Computed values

Q: What does r2SCAN give for Zr3MgCN3 (space group Pm-3m, no. 221)?
A: The net magnetization is 0.00 μ_B/atom.

Q: What does PBEsol give for Li2Ti4C5 (space group P-3m1)?
A: The net magnetization is 0.00 μ_B/atom.

Task: estimate the HSE06 result for PtGaS (space group P21/c).
Answer: net magnetization 0.00 μ_B/atom

Task: estimate the PBEsol result for zinc-blende AlAs.
Answer: net magnetization 0.00 μ_B/atom

Q: What does r2SCAN give for Hf2Ti2Al3 (space group P6/mmm)?
A: The net magnetization is 0.00 μ_B/atom.

Task: estimate the r2SCAN result for Cs2NaAs3O9 (space group P21/c).
Answer: net magnetization 0.00 μ_B/atom

Q: What does r2SCAN give for Zr4O5N2 (space group Aea2, no. 41)?
A: The net magnetization is 0.00 μ_B/atom.

Q: What does r2SCAN+rVV10 give for Sr3Ba2P3H (space group Cm, no. 8)?
A: The net magnetization is 0.00 μ_B/atom.

Q: What does r2SCAN give for Al2ZnGeN4 (space group I-42m, no. 121)?
A: The net magnetization is 0.00 μ_B/atom.

Q: What does r2SCAN+U give for 2H-MnBaO3 (space group P63/mmc, no. 194)?
A: The net magnetization is 0.00 μ_B/atom.

Task: estimate the r2SCAN result for Mg2Ca (space group P63/mmc, no. 194).
Answer: net magnetization 0.00 μ_B/atom

Task: estimate the r2SCAN result for BeCaO2 (space group P3121, no. 152).
Answer: net magnetization 0.00 μ_B/atom

Q: What does r2SCANh give for AuRb (space group Fm-3m, no. 225)?
A: The net magnetization is 0.00 μ_B/atom.

Task: estimate the r2SCAN result for BiAgCu2PdMg (space group Cm, no. 8).
Answer: net magnetization 0.00 μ_B/atom

Q: What does r2SCAN give for O3-RhNaO2 (space group R-3m, no. 166)?
A: The net magnetization is 0.00 μ_B/atom.

Task: estimate the r2SCAN result for W2NdCsO8 (space group C2/c, no. 15) (remark: 4f moments left out).
Answer: net magnetization 0.00 μ_B/atom

Q: What does r2SCAN give for Al2Ga3ZnAs6 (space group P31m, no. 157)?
A: The net magnetization is 0.00 μ_B/atom.

Task: estimate the PBEsol result for NbV3O (space group P4/mmm).
Answer: net magnetization 0.00 μ_B/atom

Task: estimate the r2SCAN result for Al2MgGeN4 (space group Cmc21, no. 36).
Answer: net magnetization 0.00 μ_B/atom

Task: estimate the r2SCAN result for Mo4NbBiO16 (space group Pma2, no. 28).
Answer: net magnetization 0.00 μ_B/atom

Q: What does r2SCAN give for 1T-RhTe2 (space group P-3m1)?
A: The net magnetization is 0.00 μ_B/atom.

Task: estimate the r2SCAN result for NiOsTe4 (space group P21/c).
Answer: net magnetization 0.00 μ_B/atom

Task: estimate the r2SCANh result for NbKO2 (space group P63/mmc, no. 194).
Answer: net magnetization 0.00 μ_B/atom

Q: What does r2SCAN give for GeNb2N4 (space group P41212, no. 92)?
A: The net magnetization is 0.00 μ_B/atom.

Task: estimate the HSE06 result for Bi12GeO20 (space group I-4, no. 82).
Answer: net magnetization 0.00 μ_B/atom

Task: estimate the r2SCAN result for Nb2CsO6 (space group Fd-3m, no. 227).
Answer: net magnetization 0.11 μ_B/atom

Q: What does r2SCAN give for GaBaC3 (space group P6/mmm, no. 191)?
A: The net magnetization is 0.00 μ_B/atom.

Task: estimate the r2SCAN result for Zr2H3Se (space group P63/mmc, no. 194).
Answer: net magnetization 0.00 μ_B/atom

Task: estimate the r2SCAN result for Ag4AsSe4Cl (space group P21, no. 4).
Answer: net magnetization 0.00 μ_B/atom

Task: estimate the r2SCAN result for Bi4ThAc3 (space group Cmmm, no. 65).
Answer: net magnetization 0.00 μ_B/atom

Q: What does r2SCANh give for brannerite-type V2ZnO6?
A: The net magnetization is 0.00 μ_B/atom.

Task: estimate the r2SCAN result for MgAgF5 (space group Imma, no. 74).
Answer: net magnetization 0.00 μ_B/atom